First-principles data

According to r²SCAN, NiSc6Se5 (space group C2/m) has a (ρλ)_max (worst transport axis) of 85.6 ×10⁻¹⁶ Ω m².